Task: estimate the r²SCAN result for AlFeHf [P-62m].
Answer: DOS(EF) (with SOC) 0.87 per eV per atom and cohesion energy calculated with SO coupling 5.02 eV atom⁻¹

Task: estimate the r²SCAN+U+rVV10 result for FeCaKBr5 [C2/c].
Answer: m*_DOS (electrons) 17 m₀, Nc at 300 K 1.8e+21 cm⁻³, ΔE to next CB (same spin) 0.00 eV, effective hole mass 28 m₀, valence-band density-of-states effective mass 12 m₀ and VB effective density of states at 300 K 1e+21 cm⁻³

Task: estimate the HSE result for MgSeO4 [Cmce].
Answer: theoretical smallest valence-to-conduction band separation at the same k-point 5.42 eV and theoretical Eg^SOC 5.24 eV

Q: What does r²SCAN give for Ru4V3Mg [P4/mmm]?
A: The total magnetic moment per atom is 0.09 μB/atom.

Q: What does r²SCAN+rVV10 give for BeAg2SiTe4 [I-4]?
A: The band gap pressure coefficient is 16.9 meV/GPa, the theoretical band gap volume deformation potential is -0.89 eV, the theoretical slope of the minimum direct gap vs. ln(V/V0) is -2.66 eV and the bulk modulus is 52.7 GPa.

Task: estimate the r²SCAN result for Mg3CaSiN4 [I41/a].
Answer: heat of formation -1.20 eV atom⁻¹

Q: What does r²SCAN give for AuCaGe [Pnma]?
A: The Bader partial charge averaged over Ca sites is 1.42 e, the Bader partial charge averaged over Au sites is -1.05 e and the Bader partial charge averaged over Ge sites is -0.36 e.

Task: estimate the r²SCAN result for LiIO4 [P21/c].
Answer: second-order elastic constant C46 2.1 GPa

Task: estimate the r²SCAN result for Ba2CuSi2O7 [C2/c].
Answer: magnitude of the Cu quadrupole coupling constant 94.8 MHz, highest nuclear quadrupole resonance frequency of copper 47.7 MHz, principal EFG component Vzz at the Si site 3.55 ×10²¹ V/m² and asymmetry parameter of the electric field gradient at Si 0.48

Q: What does r²SCAN give for AlPd2Pr [Pnma]?
A: The 450 nm reflectance is 52 %, the 550 nm reflectance is 54 %, the 633 nm reflectance is 56 % and the 650 nm reflectance is 57 %.

Q: What does r²SCAN give for Ag5Ga4Sn [C2/m]?
A: The bare Drude plasma energy is 6.37 eV, the minimum unscreened ħω_p over polarizations is 5.36 eV, the energy of the lowest-lying plasmon is 10.74 eV, the negative of the ratio of the real to the imaginary part of the permittivity at 633 nm is 1.7, the total solar absorptance of an opaque surface is 16 % and the visible light transmittance of a 10 nm film is 17 %.

Q: What does r²SCAN give for CsAlH2 [Cmcm]?
A: The CBM effective mass is 0.32 m₀.